Formula; Space group; Case; Method; Ionization potential (IP) [eV]
anhydrite (CaSO4); Cmcm; (100) surface, 10.5 Å film; PBE0@PBE; 9.13